DFT results

With r²SCAN+rVV10, we obtain for Al1 Bi1 K2 Te4 (No. 121) a mean Bader basin volume (K) of 22.0 Å³, a mean Bader basin volume (Bi) of 30.6 Å³, a mean Bader basin volume (Al) of 8.6 Å³ and a mean Bader basin volume (Te) of 48.1 Å³.
With r2SCAN meta-GGA, we obtain for Al3 Ca1 Pt2 (No. 12) a mean Bader basin volume (Ca) of 14.5 Å³, a mean Bader basin volume (Pt) of 37.6 Å³ and a mean Bader basin volume (Al) of 8.4 Å³.
Calculations on In1 Mg2 Rh3 (No. 65) with r2SCAN meta-GGA yield a mean Bader basin volume (Mg) of 5.2 Å³, a mean Bader basin volume (Rh) of 22.2 Å³ and a mean Bader basin volume (In) of 15.1 Å³.
Calculations on HfAgGe (I4/mmm) with r2SCAN meta-GGA yield a mean Bader basin volume (Hf) of 15.2 Å³, a mean Bader basin volume (Ag) of 17.2 Å³ and a mean Bader basin volume (Ge) of 21.7 Å³.
With r²SCAN+rVV10, we obtain for Br8 Cs2 Hg3 (No. 12) a mean Bader basin volume (Cs) of 38.2 Å³, a mean Bader basin volume (Hg) of 25.3 Å³ and a mean Bader basin volume (Br) of 39.6 Å³.
Calculations on As1 Ir1 Y1 (No. 189) with r2SCAN meta-GGA yield a mean Bader basin volume (Y) of 14.2 Å³, a mean Bader basin volume (Ir) of 21.3 Å³ and a mean Bader basin volume (As) of 19.3 Å³.
Calculations on Cl6 Ga1 Pu1 Rb2 (No. 14) with r²SCAN+U yield a mean Bader basin volume (Rb) of 29.3 Å³, a mean Bader basin volume (Ga) of 23.8 Å³, a mean Bader basin volume (Pu) of 20.4 Å³ and a mean Bader basin volume (Cl) of 36.3 Å³.
Calculations on Sr2ZnTe3 (Pnma) with r²SCAN+rVV10 yield a mean Bader basin volume (Sr) of 20.8 Å³, a mean Bader basin volume (Zn) of 16.1 Å³ and a mean Bader basin volume (Te) of 45.6 Å³.
Calculations on Zr6AgC4 (Cmcm) with r2SCAN meta-GGA yield a mean Bader basin volume (Zr) of 13.7 Å³, a mean Bader basin volume (Ag) of 26.9 Å³ and a mean Bader basin volume (C) of 15.3 Å³.
Calculations on AgHg6F12 (R-3) with r2SCAN meta-GGA yield a mean Bader basin volume (Ag) of 21.0 Å³, a mean Bader basin volume (Hg) of 19.4 Å³ and a mean Bader basin volume (F) of 13.7 Å³.
Calculations on Ag2 Ba1 F2 S2 Sr1 (No. 99) with r2SCAN meta-GGA yield a mean Bader basin volume (Ag) of 18.8 Å³, a mean Bader basin volume (Ba) of 23.7 Å³, a mean Bader basin volume (Sr) of 17.5 Å³, a mean Bader basin volume (S) of 26.2 Å³ and a mean Bader basin volume (F) of 14.3 Å³.
With r²SCAN+rVV10, we obtain for Fr2Al2Sb3 (C2/m) a mean Bader basin volume (Fr) of 44.0 Å³, a mean Bader basin volume (Al) of 12.4 Å³ and a mean Bader basin volume (Sb) of 49.2 Å³.
With r²SCAN+rVV10, we obtain for Bi2 Pb5 Po2 S6 (No. 164) a mean Bader basin volume (Pb) of 24.5 Å³, a mean Bader basin volume (Bi) of 26.2 Å³, a mean Bader basin volume (Po) of 41.5 Å³ and a mean Bader basin volume (S) of 28.1 Å³.
With r2SCAN meta-GGA, we obtain for B6 Ta3 Ti2 (No. 65) a mean Bader basin volume (Ti) of 9.0 Å³, a mean Bader basin volume (Ta) of 13.0 Å³ and a mean Bader basin volume (B) of 9.5 Å³.
With r²SCAN+rVV10, we obtain for IrAsBr2 (P3m1) a mean Bader basin volume (Ir) of 18.9 Å³, a mean Bader basin volume (As) of 16.4 Å³ and a mean Bader basin volume (Br) of 30.0 Å³.
Calculations on As2 Fe12 Ge3 (No. 155) with r2SCAN meta-GGA yield a mean Bader basin volume (Fe) of 11.4 Å³, a mean Bader basin volume (Ge) of 15.6 Å³ and a mean Bader basin volume (As) of 18.5 Å³.
Calculations on B1 Ba2 Ga1 Pt6 (No. 166) with r2SCAN meta-GGA yield a mean Bader basin volume (Ba) of 23.0 Å³, a mean Bader basin volume (Pt) of 21.4 Å³, a mean Bader basin volume (Ga) of 13.8 Å³ and a mean Bader basin volume (B) of 6.2 Å³.
With r2SCAN meta-GGA, we obtain for hexagonal yttrium trihydroxide a mean Bader basin volume (Y) of 11.8 Å³, a mean Bader basin volume (O) of 13.4 Å³ and a mean Bader basin volume (H) of 2.8 Å³.
With r2SCAN meta-GGA, we obtain for Zr2Nb3Ru (P63/mmc) a mean Bader basin volume (Zr) of 16.3 Å³, a mean Bader basin volume (Nb) of 19.7 Å³ and a mean Bader basin volume (Ru) of 24.1 Å³.
With r2SCAN meta-GGA, we obtain for Au1 Ca5 Sn4 (No. 123) a mean Bader basin volume (Ca) of 14.9 Å³, a mean Bader basin volume (Au) of 33.2 Å³ and a mean Bader basin volume (Sn) of 40.5 Å³.
With r2SCAN meta-GGA, we obtain for Cr2 V3 W3 (No. 71) a mean Bader basin volume (V) of 10.6 Å³, a mean Bader basin volume (W) of 18.2 Å³ and a mean Bader basin volume (Cr) of 12.1 Å³.
With r2SCAN meta-GGA, we obtain for Na3Cm2(BO3)3 (No. 38) a mean Bader basin volume (Na) of 8.7 Å³, a mean Bader basin volume (Cm) of 16.2 Å³, a mean Bader basin volume (B) of 1.6 Å³ and a mean Bader basin volume (O) of 15.3 Å³.
With r2SCAN meta-GGA, we obtain for Cu2 Mg3 (No. 127) a mean Bader basin volume (Mg) of 7.4 Å³ and a mean Bader basin volume (Cu) of 31.1 Å³.
With r2SCAN meta-GGA, we obtain for Cu1 O8 P2 Sb1 (No. 11) a mean Bader basin volume (Cu) of 10.5 Å³, a mean Bader basin volume (Sb) of 12.8 Å³, a mean Bader basin volume (P) of 2.9 Å³ and a mean Bader basin volume (O) of 14.8 Å³.
With r²SCAN+rVV10, we obtain for Ag2 Br1 Cs1 I2 (No. 11) a mean Bader basin volume (Cs) of 39.9 Å³, a mean Bader basin volume (Ag) of 21.6 Å³, a mean Bader basin volume (I) of 45.0 Å³ and a mean Bader basin volume (Br) of 38.5 Å³.
With r²SCAN+rVV10, we obtain for Eu1 I3 Tl1 (No. 63) a mean Bader basin volume (Tl) of 33.0 Å³, a mean Bader basin volume (Eu) of 22.1 Å³ and a mean Bader basin volume (I) of 50.3 Å³.
Calculations on germanium(II) telluride (GeTe) (No. 63) with r²SCAN+rVV10 yield a mean Bader basin volume (Ge) of 21.8 Å³ and a mean Bader basin volume (Te) of 33.5 Å³.
Calculations on Co5 Li4 O12 Sn1 (No. 12) with r²SCAN+U yield a mean Bader basin volume (Li) of 3.0 Å³, a mean Bader basin volume (Co) of 7.1 Å³, a mean Bader basin volume (Sn) of 9.6 Å³ and a mean Bader basin volume (O) of 12.3 Å³.
Calculations on Bi1 Li5 O5 (No. 12) with r2SCAN meta-GGA yield a mean Bader basin volume (Li) of 3.3 Å³, a mean Bader basin volume (Bi) of 11.9 Å³ and a mean Bader basin volume (O) of 17.3 Å³.
Calculations on Ge1 Ir2 Se5 (No. 10) with r²SCAN+rVV10 yield a mean Bader basin volume (Ge) of 15.6 Å³, a mean Bader basin volume (Ir) of 17.6 Å³ and a mean Bader basin volume (Se) of 24.0 Å³.
With r2SCAN meta-GGA, we obtain for K2Cd3O4 (C2/c) a mean Bader basin volume (K) of 19.3 Å³, a mean Bader basin volume (Cd) of 17.8 Å³ and a mean Bader basin volume (O) of 15.8 Å³.
With r²SCAN+rVV10, we obtain for lead monosulfide (PbS) (No. 194) a mean Bader basin volume (Pb) of 24.3 Å³ and a mean Bader basin volume (S) of 28.7 Å³.